Calculated properties

r2SCAN with HSE06 band edges gives a Mn atom occupying a Ge lattice site (Mn_Ge) in GeSiS4 [I-4, tetragonal] (in the growth environment that most promotes this defect) a defect formation energy at mid-gap of 1.24 eV.
r2SCAN + spin-orbit coupling predicts that VPd9Ag2 [P4/mmm] has a V orbital moment for magnetization along the c axis of 0.014 μB and a V orbital moment for magnetization along the a axis of 0.023 μB.
r²SCAN gives CsV4S8 [C2, monoclinic] an average electron effective mass of 1.50 mₑ.
r²SCAN gives primitive tetragonal HoRh4B4 an ε′(633 nm) of -0.39.